## Sc2Cu2Sn (Cmmm, no. 65), (110) surface, 15.8-Å-thick slab
LDA results
WF: 3.56 eV

## Rh5CoAl4 (P4/mmm, no. 123), (110) surface, 4.2-Å-thick slab
HSE06 results
calculated energy band gap: 0.00 eV

## AgCu2Al (P4mm, no. 99), neutral Cu monovacancy (9-fold site), relative to the pure elements, supercell of 32 atoms
PBEsol results
formation energy E_f: 0.76 eV

## TlCrO2Cl2 (Pmm2), sheet, 1 layer
LDA+U results
maximum local spin moment: 2.958 μB

## KCuO (I4/mmm), Rb substituting for K, 1 in 12
WC results
calculated widest band gap in the vicinity of the Fermi level: 1.291 eV
calculated HOMO-LUMO energy gap ΔEHL: 1.291 eV

## ScInZnSe3 (P2_1/m, no. 11), (010) surface, 5.8-Å-thick slab
HSE06 results
ionization potential (IP): 4.98 eV

## K2NaMnCl6 (I4/m, no. 87), neutral K self-interstitial, 30-atom host supercell
PBEsol+DMFT results
highest long-lived on-site d-electron moment in the paramagnetic (PM) phase: 4.818 μB
largest instantaneous d-shell moment m_inst: 4.835 μB

## ZrVI6 (P-31m, no. 162)
r2SCAN results
remark: not the ground state
maximum local spin moment: 2.647 μB